First-principles data

With r2SCAN meta-GGA, we obtain for orthorhombic Hf3NiSb7 [Pnma, #62] a mass per unit volume of 9.69 g/cm³, an energy relative to competing phases of 29 meV/atom, an E_coh of 4.20 eV per atom and a DOS(EF) of 0.27 per eV per atom. With r2SCAN meta-GGA, we obtain for orthorhombic VTcSi4 [Cmmm, #65] a mass per unit volume of 5.74 g/cm³, an energy relative to competing phases of -8 meV/atom, an E_coh of 5.44 eV per atom and a DOS(EF) of 0.13 per eV per atom. With r2SCAN meta-GGA, we obtain for cubic YbPtCu4 [F-43m, #216] a mass per unit volume of 12.21 g/cm³, an energy relative to competing phases of 51 meV/atom, an E_coh of 4.24 eV per atom and a DOS(EF) of 0.52 per eV per atom. Calculations on orthorhombic CsC8Te [Pmmm, #47] with r²SCAN+rVV10 yield a mass per unit volume of 2.46 g/cm³, an energy relative to competing phases of 84 meV/atom, an E_coh of 6.63 eV per atom and a DOS(EF) of 0.11 per eV per atom.